| Formula | System | Method | Remark | Result |
|---|---|---|---|---|
| the aqueous cleavage of the Si-H bond of Si-H on the dimer of a nine-atom cage cut from Si(100) and capped with H (a cluster model of silicon) by F⁻ with NH4⁺ | 3 further explicit waters, etchant at 1 mol/L, its parts already together, an alternative to the lowest path found, direct path with no adduct | PBE0-D3(BJ)/SMD//B3LYP-D4 | this method missed its lab check | free energy of activation ΔG_act (25 °C, max. rise from reactants or any prior minimum) 118.9 kJ/mol |
| Si-C bond-breaking step in wet etching of low-k OSG (modeled by the Si(OH)F2-CH3 cluster) by HF plus H3O⁺ in water | with 3 extra water molecules treated explicitly, 1 mol L⁻¹ preassembled etchant, via an associative pathway | DLPNO-CCSD(T)/CBS//B3LYP-D4 plus ωB97M-V/SMD solvation | this method missed its lab check | free energy of activation ΔG_act (25 °C, max. rise from reactants or any prior minimum) 155.0 kJ/mol; common logarithm of the transition-state theory (TST) rate per bond per second with 1 molar pre-associated etchant at 25 °C -14.4 |
| the aqueous cleavage of the Si-Si bond of Si(SiH3)F2-SiH3 (a cluster model of silicon) by water | 4 further explicit waters, in pure water, associative path | ωB97M-V/SMD//B3LYP-D4 | this method missed its lab check | free energy of activation ΔG_act (25 °C, max. rise from reactants or any prior minimum) 74.0 kJ/mol; log10 k (Eyring, per bond, k in s⁻¹, 25 °C, pure water) -0.2 |
| neutral Ti–O bond hydrolysis in Ti(OH)3–OTi(OH)3 (TiO2 cluster model) in water | hydrolytic cleavage in neat water with 6 additional explicit waters | r2SCAN-D4/SMD//B3LYP-D4 | this method missed its lab check; the metal has fewer neighbors than in many solids, so may react far more easily than its film; the metal may hold too few waters; ωB97M-V's barriers on metals are below measured ones; forms with a further bridge, which can be much lower, were left out | free energy of activation ΔG_act (25 °C, max. rise from reactants or any prior minimum) 33.5 kJ/mol; log10 k (Eyring, per bond, k in s⁻¹, 25 °C, pure water) 6.9 |
| aqueous-phase reaction of HF plus H3O⁺ with the hafnium silicate model cluster HfF3–OSi(OH)3 that breaks the Hf–O bond | extra explicit H2O: 3, etchant: 1 M and pre-associated, path: alternative to the lowest found, first step: metal binds the incoming group | ωB97M-V/SMD//B3LYP-D4 | this method missed its lab check; the metal has fewer neighbors than in many solids, so may react far more easily than its film; the metal may hold too few waters; ωB97M-V's barriers on metals are below measured ones; forms with a further bridge, which can be much lower, were left out | free energy of activation ΔG_act (25 °C, max. rise from reactants or any prior minimum) 30.6 kJ/mol |
| aqueous cleavage of the Si-P bond of Si(OH)3-PH2 (a cluster model of phosphorus-doped silicon) by HF | 3 additional explicit water molecules, 1 M etchant, direct pathway without an adduct, not the lowest path found | DLPNO-CCSD(T)/CBS//B3LYP-D4 plus ωB97M-V/SMD solvation | this method missed its lab check | free energy of activation ΔG_act (25 °C, max. rise from reactants or any prior minimum) 86.3 kJ/mol |
| the aqueous cleavage of the Si-Ge bond of SiH2(GeH3)-GeH3 (a cluster model of SiGe) by F⁻ | no further explicit waters, etchant at 1 mol/L, associative path | r2SCAN-D4/SMD//B3LYP-D4 | this method missed its lab check; rough, as its top isn't a saddle; with so few waters the barrier may be far off; ωB97M-V's barriers for Ge and SiGe are far above those from measured etch rates | free energy of activation ΔG_act (25 °C, max. rise from reactants or any prior minimum) 31.7 kJ/mol; decadic logarithm of the Eyring–Polanyi rate per bond in s⁻¹ at 25 °C with etchant at 1 mol dm⁻³ 7.2 |
| Si(SiH3)2(OH)-H + H2O2 + F⁻ reaction in water oxidizing the Si-H bond (silicon cluster model) | 3 more explicit waters, c(etchant) = 1 mol/L, etchant preassembled, oxidation in multiple steps | DLPNO-CCSD(T)/CBS//B3LYP-D4 plus ωB97M-V/SMD solvation | this method missed its lab check | free energy of activation ΔG_act (25 °C, max. rise from reactants or any prior minimum) 87.3 kJ/mol; common logarithm of the transition-state theory (TST) rate per bond per second with 1 molar pre-associated etchant at 25 °C -2.5 |
| aqueous hydrolysis of the Si-O bond of the silicon cluster model Si(SiH3)3-OH | competing associative path, not the lowest found, 3 extra explicit waters, pure water | PBE0-D3(BJ)/SMD//B3LYP-D4 | this method missed its lab check | free energy of activation ΔG_act (25 °C, max. rise from reactants or any prior minimum) 102.0 kJ/mol |
| wet-etch reaction in which aqueous OH⁻ breaks the Si-Si bond of silicon modeled as a SiH(SiH3)F-SiH3 cluster | 3 additional explicit H₂O, etchant at 1 mol L⁻¹, alternative pathway (associative) rather than the lowest found | ωB97M-V/C-PCM//B3LYP-D4 | this method missed its lab check | free energy of activation ΔG_act (25 °C, max. rise from reactants or any prior minimum) 29.7 kJ/mol |
| aqueous cleavage of the Si-Si bond of SiF2-Si on an edge of a ten-atom silicon cage capped with H, as on a (100) face (a cluster model of silicon), by F⁻ with NH4⁺ | with 3 extra water molecules treated explicitly, 1 mol L⁻¹ preassembled etchant, via an associative pathway | ωB97M-V/C-PCM//B3LYP-D4 | this method missed its lab check | free energy of activation ΔG_act (25 °C, max. rise from reactants or any prior minimum) 46.9 kJ/mol; common logarithm of the transition-state theory (TST) rate per bond per second with 1 molar pre-associated etchant at 25 °C 4.6 |
| cleavage of the Si–C bond in Si(OSiH3)(OH)2-CH3, a molecular model of low-k organosilicate glass, by aqueous H3PO4 | 3 more waters included explicitly, 1 mol dm⁻³ etchant, proceeds directly with no adduct | r2SCAN-D4/SMD//B3LYP-D4 | this method missed its lab check; a lower path may exist | free energy of activation ΔG_act (25 °C, max. rise from reactants or any prior minimum) 164.6 kJ/mol; decadic logarithm of the Eyring–Polanyi rate per bond in s⁻¹ at 25 °C with etchant at 1 mol dm⁻³ -16.0 |